Calculated properties

| compound | space group | theory | remark | result |
|---|---|---|---|---|
| cubic Pb2ZnWO6 (lead zinc tungstate) | Fm-3m | BLYP | - | me* 1.31 m₀ |
| tetragonal Mn3Co3Pt2Ni2 | P4mm | PET-OMat-S (machine-learned potential) | without LO-TO splitting | highest phonon wavenumber at q = 0 (without LO–TO splitting) 258 cm⁻¹ |